With r2SCAN, we obtain for NaCl-type AlN with 4.17% Sr and 4.17% Ge substitution on the cation sublattice (no applied stress, one SQS realization with cell contents Al44Sr2Ge2N48) (remark: the same calculation in r2SCAN+rVV10 missed its lab check) an energy relative to the wurtzite phase of 462.3 meV per formula unit.

Calculations on rock-salt ZnS doped with 33.3 at.% Ca (cation basis) (no applied stress, one SQS realization with cell contents Zn32Ca16S48) with r²SCAN+rVV10 (remark: this method missed its lab check) yield an energy relative to the wurtzite phase of 138.3 meV per formula unit.

With r²SCAN+rVV10, we obtain for rock-salt ZnS doped with 25 at.% Ca (cation basis) (no applied stress, one SQS realization with cell contents Zn36Ca12S48) (remark: this method missed its lab check) an energy relative to the wurtzite phase of 230.5 meV per formula unit.

With r2SCAN, we obtain for rock salt AlN with P on 8.33% of the anion sites (relaxed lattice, Al48P4N44 simulation cell) (remark: the same calculation in r2SCAN+rVV10 missed its lab check) an energy relative to the wurtzite phase of 483.6 meV per formula unit.

With r2SCAN, we obtain for NaCl-type GaN with 12.5% Mg and 4.17% Mo substitution on the cation sublattice (no applied stress, one SQS realization with cell contents Ga40Mg6Mo2N48) (remark: the same calculation in r2SCAN+rVV10 missed its lab check) an energy relative to the wurtzite phase of 679.5 meV per formula unit.

Calculations on AlN:Zn,Sn (25 and 25 cat%, respectively), layered hexagonal structure with the layers fixed flat (no applied stress, one SQS realization with cell contents Al24Zn12Sn12N48) with r²SCAN+rVV10 (remark: not checked against measurements) yield an energy relative to the wurtzite phase of 293.7 meV per formula unit.

Calculations on NaCl-type AlN with 8.33% Sr and 8.33% Zr substitution on the cation sublattice (no applied stress, one SQS realization with cell contents Al40Sr4Zr4N48) with HSE06 on r²SCAN+rVV10 geometries (remark: the same calculation in r2SCAN+rVV10 missed its lab check) yield an energy relative to the wurtzite phase of 382.1 meV per formula unit.

With r²SCAN+rVV10, we obtain for layered hexagonal (held flat) AlN with Li on 8.33% of the cation sites and Ta on 8.33% of the cation sites (stress-free, one quasi-random Al40Li4Ta4N48 cell) (remark: not checked against measurements) an energy relative to the wurtzite phase of 72.0 meV per formula unit.

With HSE06 on r²SCAN+rVV10 geometries, we obtain for zinc blende ZnO with Sc on 12.5% of the cation sites and compensating vacancies on 6.25% of the cation sites (stress-free, one quasi-random Zn39Sc6O48 cell) (remark: not checked against measurements) an energy relative to the wurtzite phase of 46.9 meV per formula unit.

Calculations on layered hexagonal (held flat) AlN with Mg on 25% of the cation sites and Sn on 25% of the cation sites (stress-free, one quasi-random Al24Mg12Sn12N48 cell) with r²SCAN+rVV10 (remark: not checked against measurements) yield an energy relative to the wurtzite phase of 202.3 meV per formula unit.

With r2SCAN, we obtain for zinc blende BeO doped with 50% Zn on the cation sites (no applied stress, one SQS realization with cell contents Be24Zn24O48) (remark: not checked against measurements) an energy relative to the wurtzite phase of 11.6 meV per formula unit.